First-principles data

- Hf2Zr2CrN5 [Immm, orthorhombic], spins ferromagnetic: r2SCAN magnetic moment 0.29 μB per atom
- RuMn [P4/mmm, tetragonal]: r²SCAN+SOC magnetic moment 0.00 μB per atom
- Co2In [P63/mmc, hexagonal]: LDA magnetic moment 0.78 μB per atom
- Ba3IrO6 [Fm-3m]: vdW-DF-C09 magnetic moment 0.26 μB per atom
- Ca6Cr2O [Fm-3m, cubic]: PBEsol (remark: not the ground state) magnetic moment 1.01 μB per atom
- WCu7 [Fm-3m, cubic], on the lattice of WRh7: LDA (remark: doubtful) magnetic moment 0.00 μB per atom
- Gd2CN2O2 [P-3m1, trigonal], on the lattice of Ho2CN2O2: HSE06 magnetic moment 2.00 μB per atom
- CoPtCuAl3 [Pmm2]: WC magnetic moment 0.23 μB per atom
- Fe3PtO [Pm-3m, cubic], spins parallel: HSE06 magnetic moment 2.03 μB per atom
- GdNbO4 [C2/c, monoclinic], +3% biaxial strain in the (001) plane, other dimensions held: HSE06 magnetic moment 1.17 μB per atom
- TlAgMnSnI6 [R3, rhombohedral]: PBEsol+SOC magnetic moment 0.50 μB per atom
- Sr2MnWO6 [P21/c, monoclinic], +2.4% biaxial strain in the (100) plane: PBEsol0 (remark: not the ground state) magnetic moment 0.50 μB per atom